Computed values

Q: What does r2SCAN give for an O atom (bonded to 2 In, 1 Ga and 1 Zn; 3.12 Å from the defect) at an O vacancy holding one H (charge +1; as H on metal; the missing O was bonded to 2 In and 1 Ga; nearest metals Ga at 1.9 Å, In at 2.0 Å, In at 2.4 Å, Ga at 3.3 Å and Zn at 3.4 Å) in a-InGaZnO<sub>4</sub> (cooling rate 3 K/ps) (remark: such values missed their lab check; a learned potential made the glass)?
A: The ¹⁷O C_Q is 2.14 MHz and the quadrupole asymmetry parameter η is 0.13.

Task: estimate the HSE06 on r2SCAN geometries result for an O atom (bonded to 3 Zn; to 1 Ga and 2 Zn without the defect; 2.70 Å from the defect) at an O vacancy (charge +2; the missing O was bonded to 1 In, 1 Ga and 1 Zn; nearest metals In at 2.2 Å, Ga at 2.5 Å, Zn at 2.7 Å, Zn at 3.0 Å and Ga at 3.8 Å) in a-InGaZnO (In:Ga:Zn = 1:3:2) (remark: such values missed their lab check; a learned potential made the glass; includes a lasting rearrangement of the glass).
Answer: ¹⁷O C_Q 5.90 MHz

Task: estimate the r2SCAN with semicore states result for an O atom (bonded to 2 In and 2 Ga at 1.86 to 2.24 Å) in a-InGaZnO (In:Ga:Zn = 2:1:1) (quenched, defect-free, sample ID 1) (remark: such values missed their lab check; a learned potential made the glass).
Answer: ¹⁷O C_Q 2.81 MHz

Task: estimate the r2SCAN result for an O atom (bonded to 3 In and 1 Zn at 1.94 to 2.34 Å) in a-InGaZnO (In:Ga:Zn = 3:1:2) (quenched, defect-free, sample ID 7) (remark: such values missed their lab check; a learned potential made the glass).
Answer: ¹⁷O C_Q -1.80 MHz and quadrupole asymmetry parameter η 0.45